Computed values

CaPCl (I4mm) | TPSS | computed energy gap: 0.28 eV
BeZn3S3Se (P3m1) | DFT (PBEsol) | elastic constant C13: 44.90 GPa | elastic constant C33: 161.6 GPa | elastic constant C44: 30.89 GPa
AuCuSn2 (Pnnm), +2% uniaxial strain along [001] | LDA+SOC | computed energy gap: 0.00 eV
NaAgSc2Te4 (P4/mmm) | DFT (PBE) | lowest q = 0 optical phonon frequency ν_opt (minus sign if imaginary): -48.60 cm⁻¹